Computed values

According to r2SCAN+U, Sr3Sn2VO9 (space group C2/m, No. 12) has a nearest-neighbour V–O distance of 1.85 Å, a nearest-neighbour Sn–O distance of 2.02 Å and a nearest-neighbour Sr–O distance of 2.67 Å. According to r2SCAN+rVV10, BaYAuSe3 (space group Pnma) has a nearest-neighbour Au–Se distance of 2.64 Å, a nearest-neighbour Y–Se distance of 2.83 Å and a nearest-neighbour Ba–Se distance of 3.23 Å.